DFT results

RbPuGe2Br8 in P-1, No. 2 | r2SCAN+rVV10 | n-type DOS effective mass: 11 m_e | effective density of states for electrons at T = 300 K: 8.8e+20 cm⁻³ | energy distance to the next-lowest conduction band with the same spin orientation: 0.01 eV | energy separation to the opposite-spin conduction band minimum: 1.47 eV | hole density-of-states effective mass: 17 m_e | valence-band effective DOS at 300 K: 1.7e+21 cm⁻³
Ba2Rh3O8 in C2/m, No. 12 | r2SCAN shifted to the HSE06 gap | calculated optical absorption onset relative to Eg: 0.09 eV | direct optical absorption onset E_onset at 10 μm⁻¹: 1.67 eV | direct-transition absorption coefficient α(589 nm): 46 per μm | ideal solar cell efficiency for a 0.5 μm thick absorber with direct absorption only: 27.7 %